Simulation summary

| Formula | Symmetry | Theory | Result |
|---|---|---|---|
| Mg₂ZrNbN₄ | P2/m | r²SCAN | interband ε2 (0.5 eV) 1.8; interband ε2 (0.75 eV) 0.50; interband ε2 (1 eV) 1.1; interband ε2 (1.25 eV) 1.9; interband ε2 (1.5 eV) 0.48; interband ε2 (2 eV) 0.18 |
| HfNb2Si | Cmcm | r²SCAN | interband ε2 (0.5 eV) 45; interband ε2 (0.75 eV) 40; interband ε2 (1 eV) 39; interband ε2 (1.25 eV) 30; interband ε2 (1.5 eV) 29; interband ε2 (2 eV) 23 |
| VMo₂B₄ | Immm | r²SCAN | interband ε2 (3 eV) 12; interband ε2 (5 eV) 13 |
| Sr₃Ni₂Ir₇ | R3̄m | r²SCAN | interband ε2 (3 eV) 11; interband ε2 (5 eV) 6.5 |
| La₃Mg₂In | P4/mmm | r²SCAN | interband ε2 (0.5 eV) 23; interband ε2 (0.75 eV) 29; interband ε2 (1 eV) 40; interband ε2 (1.25 eV) 36; interband ε2 (1.5 eV) 26; interband ε2 (2 eV) 19 |
| Sc₂Hf₅Zr₄ | C2/m | r²SCAN | interband ε2 (0.5 eV) 74; interband ε2 (0.75 eV) 43; interband ε2 (1 eV) 39; interband ε2 (1.25 eV) 32; interband ε2 (1.5 eV) 25; interband ε2 (2 eV) 16 |
| YCoIrB₂ | I4̄m2 | r²SCAN | interband ε2 (3 eV) 10; interband ε2 (5 eV) 8.7 |
| Mg₁₄ZrZn | P6̄m2 | r²SCAN | interband ε2 (0.5 eV) 128; interband ε2 (0.75 eV) 101; interband ε2 (1 eV) 74; interband ε2 (1.25 eV) 49; interband ε2 (1.5 eV) 37; interband ε2 (2 eV) 19 |
| Sc₄Zn | I4/mmm | r²SCAN | interband ε2 (3 eV) 10; interband ε2 (5 eV) 3.5 |
| Co2MoGa | P4/mmm | r²SCAN | interband ε2 (3 eV) 25; interband ε2 (5 eV) 11 |
| LaMnCuGe₂ | I4̄m2 | r²SCAN | interband ε2 (3 eV) 14; interband ε2 (5 eV) 10 |
| Ba₂AgAu₇ | P4̄m2 | r²SCAN | interband ε2 (0.5 eV) 26; interband ε2 (0.75 eV) 28; interband ε2 (1 eV) 46; interband ε2 (1.25 eV) 34; interband ε2 (1.5 eV) 21; interband ε2 (2 eV) 9.1 |